orthorhombic Ba1 Ca1 F1 La1 O4 Zn1(010) surface in Fmmm by r2SCAN meta-GGA => specific surface energy 1.09 J m⁻²
orthorhombic RbTcO4 (rubidium pertechnetate) in Pbcn by HSE06 hybrid DFT => calculated electronic band gap 4.92 eV
tetragonal O8 P1 V1 Y2 in I-4m2 by TASK => calculated min. direct gap minus E_g (TASK mGGA) 0.00 eV
MnCo5GeSi in Pmmn by r2SCAN meta-GGA => net spin moment 1.26 Bohr magnetons per atom
tetragonal Ba3 Hg1 Na2 Po2 Te2 in P4/nmm by r2SCAN+rVV10 => heat of formation -1.45 eV atom⁻¹
tetragonal Au1 Mg2 Rh1 Sb2(110) surface in I-42d by r2SCAN meta-GGA (remark: on (110), nearest to Rh) => dissociative adsorption barrier of gas-phase H2 (r2SCAN) 0.07 eV
monoclinic F2 Mg3 O10 Si4(001) surface in Cc by r2SCAN+rVV10 => specific surface energy 0.12 J m⁻²
tetragonal Ba2 N1 Nb1 O5 Ta1 in P4/nmm by r2SCAN meta-GGA => net spin moment 0.00 Bohr magnetons per atom
triclinic H1 In2 K5 Li1 N1 S5 in P1 by HSE06 hybrid DFT => calculated electronic band gap 3.32 eV
Y3Ta12NbO36 in P1, no spin by r2SCANh => heat of formation -3.21 eV atom⁻¹
rhombohedral CdCl2 (cadmium(II) chloride) in R-3m by an optimally tuned hybrid (PBE-based) => tuned short-range Hartree–Fock exchange fraction 39.8 %, spread of the Wannier function used for tuning 1.76 Å²
orthorhombic Ge1 S3 Sn2(100) surface in Pnma, against: TiO2 by HSE06, as a correction to r2SCAN+rVV10 => HSE06 depth of the valence band maximum below the vacuum level 4.42 eV, HSE06 electron affinity 3.28 eV